DFT results

non-crystalline InGaZnO4, In atom (bonded to 6 O; 3.55 Å from the defect) at interstitial H (charge -1; as H on metal; nearest metals Zn at 1.6 Å, Ga at 1.7 Å, Zn at 3.0 Å, Zn at 3.2 Å and Ga at 3.3 Å) by HSE06 on r2SCAN geometries (remark: such values missed their lab check, which had only other elements; a learned potential made the glass; usually not the lowest form at this charge) -> ¹¹⁵In quadrupole coupling C_Q (eQV_zz/h) 248 MHz